formula, functional, remark, segregation energy relative to the same defect in bulk CoSi2 (negative = favourable) [eV]
diffusion of the pair of substitutional As and a vacancy on Si sites along the Σ5 (310)[001] symmetric tilt grain boundary in fluorite CoSi2, r2SCAN meta-GGA, not checked against measurements, -1.76